GaSb/Al0.8125In0.1875As interface, pseudomorphic on In0.535Al0.465As(001) by HSE06+SOC → ΔEc (second layer relative to the first layer) -0.143 eV, ΔEv (first layer relative to the second layer) 1.24 eV, theoretical bandgap of the first layer 0.650 eV, theoretical bandgap of the second layer 1.74 eV
Ga0.25Al0.75As/MgS interface, pseudomorphic on GaAs(110) by HSE06+SOC (remark: this method failed a lab check: barrier for electrons) → ΔEc (second layer relative to the first layer) 0.0958 eV
CdSe/Mg0.5Zn0.5Te interface, pseudomorphic on ZnTe(110) by HSE06+SOC → ΔEc (second layer relative to the first layer) 1.58 eV, ΔEv (first layer relative to the second layer) -0.560 eV, theoretical bandgap of the first layer 1.38 eV, theoretical bandgap of the second layer 2.40 eV
Ge0.875Si0.125/Ge0.84375Si0.15625 interface, pseudomorphic on Si0.375Ge0.625(001) by HSE06+SOC → ΔEc (second layer relative to the first layer) -0.0139 eV, ΔEv (first layer relative to the second layer) 0.0332 eV, theoretical bandgap of the first layer 0.834 eV, theoretical bandgap of the second layer 0.853 eV
CdTe/Hg0.0625Zn0.1875Mg0.75Te on CdTe(001) by HSE06+SOC → ΔEc (second layer relative to the first layer) 0.668 eV, ΔEv (first layer relative to the second layer) 0.393 eV, theoretical bandgap of the first layer 1.27 eV, theoretical bandgap of the second layer 2.33 eV
InAs/In0.25Al0.75As0.75Sb0.25 interface, pseudomorphic on InAs0.25P0.75(001) by HSE06+SOC → ΔEc (second layer relative to the first layer) 1.05 eV, ΔEv (first layer relative to the second layer) 0.150 eV, theoretical bandgap of the first layer 0.318 eV, theoretical bandgap of the second layer 1.52 eV
Si/Ge0.625Si0.375 interface, pseudomorphic on Si0.9375Sn0.0625(001) by HSE06+SOC → ΔEc (second layer relative to the first layer) 0.423 eV, ΔEv (first layer relative to the second layer) -0.497 eV, theoretical bandgap of the first layer 0.918 eV, theoretical bandgap of the second layer 0.844 eV
In0.1875Al0.125Ga0.6875As/Al0.25Ga0.75As0.8125Sb0.1875 interface, pseudomorphic on GaAs(001) by HSE06+SOC → ΔEc (second layer relative to the first layer) 0.287 eV, ΔEv (first layer relative to the second layer) -0.148 eV, theoretical bandgap of the first layer 1.23 eV, theoretical bandgap of the second layer 1.37 eV
In0.5Ga0.5As0.5P0.5/In0.25Al0.75As0.375P0.625 interface, pseudomorphic on GaAs(001) by HSE06+SOC → ΔEc (second layer relative to the first layer) 0.137 eV, ΔEv (first layer relative to the second layer) 0.527 eV, theoretical bandgap of the first layer 1.32 eV, theoretical bandgap of the second layer 1.98 eV
GaSb0.3125As0.6875/In0.0625Al0.875Ga0.0625As interface, pseudomorphic on In0.0625Al0.9375As(001) by HSE06+SOC → ΔEc (second layer relative to the first layer) 0.143 eV, ΔEv (first layer relative to the second layer) 0.938 eV, theoretical bandgap of the first layer 0.882 eV, theoretical bandgap of the second layer 1.96 eV
Sn0.0625Ge0.9375/Ge0.25Si0.75 interface, pseudomorphic on Ge0.25Si0.75(001) by HSE06+SOC → ΔEc (second layer relative to the first layer) -0.305 eV, ΔEv (first layer relative to the second layer) 0.925 eV, theoretical bandgap of the first layer 0.401 eV, theoretical bandgap of the second layer 1.02 eV
In0.75Ga0.25As0.4375P0.5625/In0.3125Al0.6875As on InP(001) by HSE06+SOC → ΔEc (second layer relative to the first layer) 0.647 eV, ΔEv (first layer relative to the second layer) 0.0628 eV, theoretical bandgap of the first layer 0.999 eV, theoretical bandgap of the second layer 1.71 eV